First-principles data

We ran CHGNet 0.3.0 (machine-learned potential) on stannite-type CZGS and found that its frequency of the lowest Γ-point optical mode (negative values denote imaginary frequencies) is 60.30 1/cm.
When BiSbSSe$_{2}$ in P3m1 (keeping the InSbSSe$_{2}$ lattice) is calculated with optPBE-vdW, the frequency of the lowest Γ-point optical mode (negative values denote imaginary frequencies) is 47.70 1/cm.
When In3GaAs4 in P-4m2 (-0.75% biaxial strain in the (110) plane) is calculated with r²SCAN, the frequency of the lowest Γ-point optical mode (negative values denote imaginary frequencies) is 48.27 1/cm.
We ran HSE on Ag$_{2}$BaSe$_{2}$ in I4$_{1}$/amd and found that its frequency of the lowest Γ-point optical mode (negative values denote imaginary frequencies) is 21.04 1/cm.
We ran MACE-MPA-0 (machine-learned potential) on MoN in P63/mmc (+1% uniaxial strain along [0001]) and found that its frequency of the lowest Γ-point optical mode (negative values denote imaginary frequencies) is 102.3 1/cm.
When Ti$_{2}$PbCaO$_{6}$ in P4mm is calculated with GGA-PBEsol, the frequency of the lowest Γ-point optical mode (negative values denote imaginary frequencies) is 57.75 1/cm.
When PbHgS2 in Pmn21 (at 1 GPa) is calculated with GGA-PBEsol, the frequency of the lowest Γ-point optical mode (negative values denote imaginary frequencies) is 11.68 1/cm.
When cubic indium(III) nitride (-1.5% (110) biaxial strain) is calculated with vdW-DF3-opt1, the frequency of the lowest Γ-point optical mode (negative values denote imaginary frequencies) is 456.7 1/cm.